loss of one H atom from adsorbed CHCCHCHCCH to the Rh(100) surface, leaving CHCCHCHCC* and H* by r²SCAN+rVV10//rev-vdW-DF2 (remark: the same calculation in rev-vdW-DF2 missed its lab check) -> activation barrier relative to the adsorbed reactant 0.73 eV, saddle-point energy with respect to the gaseous reactant -6.64 eV